| formula | symmetry | case | theory | remark | result |
|---|---|---|---|---|---|
| Tm9Ca4H4O8F15 | P63mc | - | HSE06 | 4f levels left out | theoretical band-gap energy 3.08 eV |
| WC-type NbN | - | (10-11) surface plane | r2SCAN | - | surface energy σ 3.04 J/m² |
| Sc3NCl3 | I4132 | - | r2SCAN, from the Fermi surface | - | mean free-carrier plasma frequency ω_pl 2.06 eV |
| TiAlSbO6 | P42nm | temperature: 300 | r2SCAN | - | κ_L along c at 300 K (r2SCAN-BTE) 16.39 W m⁻¹ K⁻¹ |